DFT results

ordered Cd0.5Zn0.5O [P3m1, No. 156]; HSE06; calculated band gap Eg 1.44 eV